DFT results

| formula | space group | functional | remark | energy difference ΔE with respect to the F4̄3m ordered configuration [meV atom⁻¹] |
|---|---|---|---|---|
| ZrNF (zirconium nitride fluoride) | P4/nmm | DFT-PBE | doubtful: it includes the strain energy of another functional's geometry | -168.2 |
| PtCdPb | P-43m | SCAN | doubtful | 41.16 |